| formula | symmetry | method | heat of formation [eV per atom] |
|---|---|---|---|
| hexagonal O₅SiSn₃ | P-6 | r2SCAN+rVV10 | -1.84 |
| MnScInAlO6 | P3m1 | r²SCAN | -2.75 |
| triclinic AuScTe₃ | P-1 | r2SCAN+rVV10 | -0.65 |
| tetragonal Al₁₅Cu₄GaLa₅ | I4 | r²SCAN | -0.52 |
| trigonal MgOTa | P-3m1 | r²SCAN | -1.42 |
| monoclinic FeLa₂Te₄ | C2 | r2SCAN+rVV10 | -1.24 |
| orthorhombic Mo₂P₂Sb₃ | Pmmm | r2SCAN+rVV10 | -0.24 |
| ZnGa2Sb2Te | Imm2 | r²SCAN | -0.31 |
| tetragonal CoMn₂Zn | P4/mmm | r²SCAN | -0.20 |
| tetragonal AuF₆Y | P4/mnc | r2SCAN+rVV10 | -2.84 |
| monoclinic GaN₅Zr₃ | C2/m | r²SCAN | -1.47 |
| Ti6N5 | C2/m | r²SCAN | -1.85 |
| β-Fe₄Se₅ | - | r2SCAN+rVV10 | -0.40 |
| trigonal In₂O | P-3m1 | r2SCAN+U | -0.80 |
| tetragonal NSc₂Ta₂ | P4/nmm | r²SCAN | -0.74 |
| rhombohedral CaNbO₃ | R3c | r²SCAN | -3.04 |